OsO$_{4}$/Cu(111), clean surface, coverage 1.14 per nm², intact; rev-vdW-DF2 (remark: the same calculation in r2SCAN+rVV10 missed its lab check); adsorption energy (negative if bound): -0.91 eV